First-principles data

optB88-vdW//rev-vdW-DF2 predicts that the step in which adsorbed cyclo[CH₂CH₂CH₂CH₂CH₂] gives up H to the Al/Cu-terminated η2-CuAl(001) surface (axes b < c < a), leaving cyclo[CH₂CH₂CH₂CH₂CH]* (remark: not checked against measurements) has a ΔEr (each adsorbed species calculated separately) of -0.18 eV.
optB88-vdW//rev-vdW-DF2 gives the surface reaction Ti(CH₃)_ads → Ti(CH₂)_ads + H_ads on C54-type TiSi₂(131) terminated by both Si and Ti atoms (axis convention a < b < c) (remark: this method puts whole depositions too far uphill) a ΔEr (each adsorbed species calculated separately) of 0.57 eV.
rev-vdW-DF2//r2SCAN+rVV10 predicts that the reaction O-H* + O-Ga(OH)2* → (O)2Ga(OH)* + H2O (condensation; following O-H* + GaMe3 → O-GaMe2* + CH4 and then O-GaMe2* + H2O → O-GaMe(OH)* + CH4 and then O-GaMe(OH)* + H2O → O-Ga(OH)2* + CH4; the grafted Ga is bonded to one O and one OH of the surface) on hydroxylated monoclinic HfO₂(1̄11) surface with terminal and bridging OH densities of 2.3 and 2.3 nm⁻², respectively (1.31 nm² cell) (remark: not checked against measurements) has a reaction energy with products at infinite separation of 1.96 eV, a reaction energy with products still adsorbed of 0.93 eV and an E_des (product) of 1.03 eV.
RPBE//rev-vdW-DF2 gives the reaction SiHBr3* → SiBr3* + H* on Si-terminated Mo5Si3(110) (remark: not checked against measurements) a ΔEr (each adsorbed species calculated separately) of -0.57 eV.
r2SCAN+rVV10//rev-vdW-DF2 predicts that the reaction Al(CH3)3Cl* + ZrCpCl2* → Zr(CH3)CpCl2* + Al(CH3)2Cl* on Al-terminated D023-ZrAl3(110) (remark: this method puts whole depositions too far uphill) has a ΔEr (each adsorbed species calculated separately) of -0.29 eV.
RPBE//r2SCAN+rVV10 predicts that the etch step *TaBr3 + *Br → TaBr4(g) (the Ta is an adatom, and takes Br from the terrace) on Ta(110) with its terrace covered by 0.8 Br per nm² (1.23 nm² cell) (remark: not checked against measurements) has a ΔEr to the lowest-energy adsorbed product found of 0.49 eV.
optB88-vdW//rev-vdW-DF2 predicts that the dissociation of adsorbed CH₃C(O)CHC(CH₂)O into adsorbed CH₂C(O)CHC(CH₂)O and H on Rh(100) (remark: not checked against measurements) has a ΔEr (each adsorbed species calculated separately) of -0.39 eV.
RPBE//rev-vdW-DF2 predicts that the reaction Ru(Me-amd)2(CO)2* → Ru(Me-amd)(CO)2* + Me-amd* on Ru(0001) (Me-amd: N,N'-dimethylacetamidinate) (remark: this method puts whole depositions too far uphill; a ligand is bound by another atom than usual) has a ΔEr (each adsorbed species calculated separately) of -0.78 eV.
RPBE//rev-vdW-DF2 gives the reaction CH2CN* → CHCN* + H* on Hf/N-terminated HfN(100) (remark: not checked against measurements) a ΔEr (each adsorbed species calculated separately) of 0.05 eV.
r2SCAN+rVV10//rev-vdW-DF2 gives CH₃CH₂I* → C₂H₅* + I* on Mo(110), 1.1 C6H5CH3 per nm² precoverage (1.75 nm² cell) (remark: not checked against measurements) a ΔEr (each adsorbed species calculated separately) of -2.36 eV.
PBE0-D3(BJ) on r2SCAN+rVV10 geometries gives the reaction Si-O + NH3 → Si-NH2 + H-O of one molecule with one Si-O bond in amorphous Zn2SiO4 (at one 1.65 Å bond picked for a low product, with the attacked Si bonded to 4 O, and the leaving O to 1 Si and 2 Zn at angles of 119° and 123° to the bond) (remark: the same calculation in r2SCAN+rVV10 missed its lab check on reaction energies; a learned potential made the glass; other bonds change too; the search is unsure in glasses with a metal) an energy of the product minus that of the free molecule plus the empty glass of -0.32 eV.
optB88-vdW//rev-vdW-DF2 gives CH₂CH(CH₂)NC(CH₂)NC(CH₂)CH₂_ad → CH₂C(CH₂)NC(CH₂)N_ad + CH₂CHCH₂_ad on NiSi(010) (Ni/Si-term., b < a < c) (remark: not checked against measurements; the surface itself rearranges) a ΔEr (each adsorbed species calculated separately) of 0.09 eV.
optB88-vdW//rev-vdW-DF2 gives the reaction Co(iPr-amd)* + O* → Co* + CH3CH(CH3)NC(CH3)(O)NCH(CH3)CH3* on Co(0001) (iPr-amd: N,N'-diisopropylacetamidinate) (remark: this method puts whole depositions too far uphill) a ΔEr (each adsorbed species calculated separately) of 1.67 eV.
RPBE//rev-vdW-DF2 gives the reaction SiH3N(CH3)2* → N(CH3)2* + SiH3* on Sc/Si-terminated ScSi(010) (axes c < a < b) (remark: not checked against measurements) a ΔEr (each adsorbed species calculated separately) of -0.51 eV.
rev-vdW-DF2 gives SiCl₂N(CH₃)₂(ads) → N(CH₃)₂(ads) + SiCl₂(ads) on mixed-terminated (Co/Si) CoSi₂(110) (remark: not checked against measurements) a ΔEr (each adsorbed species calculated separately) of -0.01 eV.
RPBE//rev-vdW-DF2 predicts that H₂(ads) → 2 H(ads) on Ir(111) with 5.8 preadsorbed I atoms per nm² (1.03 nm² cell) (remark: not checked against measurements; an adsorbed state may be short-lived; only a state on top of the layer, and a chemisorbed one may have been missed) has a ΔEr (each adsorbed species calculated separately) of -0.66 eV.